crystal & symmetry & method & average net Bader charge per Ag atom [e] & average net Bader charge per C atom [e] & average net Bader charge per O atom [e] & average net Bader charge per N atom [e] & average net Bader charge per H atom [e] \\
\hline
C2H3AgN6O2 & P2_1/c & r²SCAN+rVV10 & 0.71 & 0.95 & -0.56 & -0.29 & 0.09 \\